First-principles data

| Compound | Method | Remark | log10 of the desorption rate constant in s⁻¹ at 200 °C | log10 of the desorption rate constant in s⁻¹ at 300 °C | log10 of the desorption rate constant in s⁻¹ at 400 °C |
|---|---|---|---|---|---|
| chlorine adatom on the (211) surface of rhodium | detailed balance with unit sticking on RPBE//rev-vdW-DF2 | the same calculation in rev-vdW-DF2 missed its lab check on binding energies | -21.6 | -15.3 | -11.0 |
| SiH3Cl on Mo(111) | detailed balance with unit sticking on optB88-vdW//rev-vdW-DF2 | the same calculation in rev-vdW-DF2 missed its lab check on binding energies; some starts fell apart, so it may be short-lived | -3.7 | -0.2 | 2.1 |
| NHNH on Ru(10-11) | detailed balance with unit sticking on rev-vdW-DF2 | this method missed its lab check on binding energies | -17.7 | -11.6 | -7.3 |
| AlCl2I adsorbed on Al-terminated Al3Ta(110) | detailed balance with unit sticking on r2SCAN+rVV10//rev-vdW-DF2 | the same calculation in rev-vdW-DF2 missed its lab check on binding energies | -9.0 | -4.5 | -1.3 |
| surface-bound SiBrI3 on silicon-terminated tetragonal MoSi2(112) | detailed balance with unit sticking on rev-vdW-DF2 | this method missed its lab check on binding energies | 9.0 | 10.3 | 11.3 |
| Ti(N(CH3)2)4 adsorbed on Si/Ti-terminated C54-TiSi2(131) (axes a < b < c) | detailed balance with unit sticking on optB88-vdW//rev-vdW-DF2 | the same calculation in rev-vdW-DF2 missed its lab check on binding energies; some starts fell apart, so it may be short-lived | -5.4 | -0.2 | 3.4 |
| Ir(CH2CHCH2)3 adsorbed on Ir(211) | detailed balance with unit sticking on optB88-vdW//rev-vdW-DF2 | the same calculation in rev-vdW-DF2 missed its lab check on binding energies | -37.8 | -27.9 | -20.9 |
| HCl(ads) on IrAl(110) with Al/Ir termination | detailed balance with unit sticking on r2SCAN+rVV10//rev-vdW-DF2 | the same calculation in rev-vdW-DF2 missed its lab check on binding energies | 11.3 | 11.7 | 12.0 |